- CdSe in P6_3mc, no. 186, holes: HSE06 with spin–orbit coupling (PF/τ)_max (900 K) 26 ×10¹⁰ W/(m K² s)